DFT results

r²SCAN+U run on Mn2 O5 W1 (C2/c) finished: rigidity modulus = 49.8 GPa, Young's modulus (Y) = 134 GPa, Poisson ratio (ν) = 0.35, mass per unit volume = 6.54 g/cc, inverse volume compressibility = 147 GPa, universal anisotropy index A^U = 0.74